Calculated properties

| formula | space group | system | functional | remark | result | measured |
|---|---|---|---|---|---|---|
| cubic In1 Li1 | Fd3̄m | - | WC | - | DOS within ~0.2 eV of E_F 0.201 states/eV per atom; Fermi velocity averaged over the Fermi surface 6.451 10⁵ m/s | - |
| tetragonal Ba2 Nb1 O6 Ti1 | P4/mmm | at 2.5 GPa | GGA-PBE | - | DOS within ~0.2 eV of E_F 0.198 states/eV per atom | - |
| tetragonal O6 Pb1 Ru2 Sn1 | P4/mmm | - | PBEsol+U | - | DOS within ~0.2 eV of E_F 0.565 states/eV per atom; spin polarisation near the Fermi level -2.15 %; largest on-site spin moment 1.011 Bohr magnetons | - |
| monoclinic C2 Ge2 Si3 Sn1 | Cm | - | DFT-LDA | - | DOS within ~0.2 eV of E_F 0.065 states/eV per atom | - |
| orthorhombic Co1 Fe2 Rh1 | Cmmm | - | GGA-PBE | - | DOS within ~0.2 eV of E_F 0.869 states/eV per atom; spin polarisation near the Fermi level -70.30 %; largest on-site spin moment 2.942 Bohr magnetons | - |
| Ta1 Te4 W1 | - | 2D slab, +2% biaxial strain in its plane | GGA-PBEsol | - | DOS within ~0.2 eV of E_F 0.660 states/eV per atom; total energy per atom referenced to zero strain 7.320 meV per atom; mean in-plane 2D stress (positive = tensile) 1.583 N/m | - |
| B2 HfRu | Pm-3m | - | GGA-PBEsol | - | DOS within ~0.2 eV of E_F 0.215 states/eV per atom; Fermi velocity averaged over the Fermi surface 6.688 10⁵ m/s; orientationally averaged unscreened plasma frequency 4.478 eV; ρ_0λ averaged over transport directions 20.20 10⁻¹⁶ Ω m² | - |
| tetragonal Nd2 O4 Pd1 | I4/mmm | on the lattice of Nd2CuO4 | GGA-PBEsol | doubtful: the run may have ended in a false, metastable or unconverged electronic or spin state | DOS within ~0.2 eV of E_F 2.360 states/eV per atom; spin polarisation near the Fermi level 97.54 % | - |
| rhombohedral Hf1 S1 Se1 | R3m | on the lattice of MoSSe | DFT-LDA | - | DOS within ~0.2 eV of E_F 0.641 states/eV per atom; Fermi velocity averaged over the Fermi surface 3.046 10⁵ m/s | - |
| SrAl2PbO6 | P4/mmm | at 2 GPa | LDA (VWN) | - | DOS within ~0.2 eV of E_F 0.541 states/eV per atom | - |
| orthorhombic Al5 Nb1 Ti2 | Pmm2 | - | GGA-PBE | - | DOS within ~0.2 eV of E_F 0.500 states/eV per atom | - |
| monoclinic S2 Se2 Sn1 Ti1 | C2/m | +2% uniaxial strain along [010] | DFT-LDA | - | DOS within ~0.2 eV of E_F 0.303 states/eV per atom | - |
| cubic Hf1 N1 | Fm3̄m | on the lattice of TiN | GGA-PBE | - | DOS within ~0.2 eV of E_F 0.252 states/eV per atom; Fermi velocity averaged over the Fermi surface 12.43 10⁵ m/s; Voigt–Reuss–Hill shear modulus 253.1 GPa; Young's modulus (Voigt–Reuss–Hill average) 658.8 GPa; elastic stiffness coefficient c11 1256 GPa; elastic stiffness coefficient c12 201.7 GPa | unstrained Hf1 N1 (cubic, Fm-3m): shear modulus = 202 GPa; unstrained Hf1 N1 (rock salt, Fm-3m): Young's modulus = 411 GPa |
| Ni | Fm-3m | - | r²SCAN | - | DOS within ~0.2 eV of E_F 1.222 states/eV per atom; Fermi velocity averaged over the Fermi surface 3.559 10⁵ m/s; spin polarisation near the Fermi level -77.27 %; Voigt–Reuss–Hill shear modulus 108.0 GPa; Young's modulus (Voigt–Reuss–Hill average) 277.8 GPa; elastic stiffness coefficient c11 308.3 GPa | shear modulus = 76 GPa (typical value), Young's modulus = 200 GPa (fcc), C11 = 245 GPa (single crystal, 300 K) |
| rhombohedral C1 Ta1 W2 | R3̄m | - | GGA-PBEsol | - | DOS within ~0.2 eV of E_F 0.625 states/eV per atom; Fermi velocity averaged over the Fermi surface 3.899 10⁵ m/s | - |
| rhombohedral C1 Nb1 Si1 Ti1 | R3m | at 10 GPa | GGA-PBEsol | - | DOS within ~0.2 eV of E_F 0.579 states/eV per atom; Fermi velocity averaged over the Fermi surface 4.249 10⁵ m/s | - |
| TaGe | F-43m | - | GGA-PBEsol | - | DOS within ~0.2 eV of E_F 0.818 states/eV per atom; Fermi velocity averaged over the Fermi surface 3.828 10⁵ m/s | - |
| WPt | Pmma | -3% biaxial strain in the (100) plane | DFT-LDA | - | DOS within ~0.2 eV of E_F 0.640 states/eV per atom; Fermi velocity averaged over the Fermi surface 4.292 10⁵ m/s; total energy per atom referenced to zero strain 66.24 meV per atom; mean in-plane stress σ_∥ (positive = tensile) -25.47 GPa | - |
| hexagonal Co4 In1 Tl1 | P6̄m2 | - | GGA-PBE | - | DOS within ~0.2 eV of E_F 1.763 states/eV per atom; spin polarisation near the Fermi level -67.90 %; largest on-site spin moment 1.470 Bohr magnetons | - |
| Si | I4/mmm | started as I4/mmm | DFT-LDA | - | DOS within ~0.2 eV of E_F 0.394 states/eV per atom; Fermi velocity averaged over the Fermi surface 17.74 10⁵ m/s; energy relative to the diamond cubic phase 388.2 meV per atom | - |
| rhombohedral ordered Si₂.₅Ge₀.₅C₂ | R3m | - | rev-vdW-DF2 | - | DOS within ~0.2 eV of E_F 0.192 states/eV per atom | - |
| rhombohedral Re1 S1 Se1 | R3m | - | DFT-LDA | - | DOS within ~0.2 eV of E_F 0.678 states/eV per atom; Fermi velocity averaged over the Fermi surface 3.583 10⁵ m/s | - |
| TaRuIrCo | Pmmm | - | revPBE | - | DOS within ~0.2 eV of E_F 0.848 states/eV per atom; Fermi velocity averaged over the Fermi surface 3.850 10⁵ m/s | - |
| orthorhombic Ge1 Si1 Ti1 Zr1 | Pmmm | - | GGA-PBEsol | - | DOS within ~0.2 eV of E_F 0.547 states/eV per atom; Fermi velocity averaged over the Fermi surface 3.710 10⁵ m/s | - |
| cubic Bi3 In1 N4 | Pm3̄m | - | WC | - | DOS within ~0.2 eV of E_F 0.200 states/eV per atom | - |
| tetragonal S2 Sb2 Sn1 Te2 | I4̄m2 | - | GGA-PBE | doubtful | DOS within ~0.2 eV of E_F 0.363 states/eV per atom | - |
| hexagonal close-packed Pd | - | - | r²SCAN | - | DOS within ~0.2 eV of E_F 2.174 states/eV per atom; Fermi velocity averaged over the Fermi surface 2.642 10⁵ m/s | - |
| tetragonal Nb1 Ru2 Ti1 | P4/mmm | - | GGA-PBEsol | - | DOS within ~0.2 eV of E_F 0.753 states/eV per atom; Fermi velocity averaged over the Fermi surface 3.537 10⁵ m/s; Voigt–Reuss–Hill shear modulus 91.72 GPa; Young's modulus (Voigt–Reuss–Hill average) 244.7 GPa; elastic stiffness coefficient c11 383.9 GPa; elastic stiffness coefficient c12 158.9 GPa | - |
| tetragonal Ag1 Cd1 Hf2 | P4mm | +3% biaxial strain in the (001) plane, other dimensions held | GGA-PBEsol | - | DOS within ~0.2 eV of E_F 0.342 states/eV per atom; Fermi velocity averaged over the Fermi surface 5.176 10⁵ m/s; total energy per atom referenced to zero strain 25.90 meV per atom; mean in-plane stress σ_∥ (positive = tensile) 6.525 GPa | - |
| cubic Mg1 Zr3 | Pm3̄m | - | PBEsol+SOC | - | DOS within ~0.2 eV of E_F 1.103 states/eV per atom; Fermi velocity averaged over the Fermi surface 2.205 10⁵ m/s | - |
| trigonal Al2 Ga1 In1 Se6 | P3̄m1 | - | PBE+D3(BJ) | - | DOS within ~0.2 eV of E_F 0.363 states/eV per atom | - |
| monoclinic As1 Ni1 S3 | C2/m | on the lattice of NiPS3 | GGA-PBE | - | DOS within ~0.2 eV of E_F 0.780 states/eV per atom | - |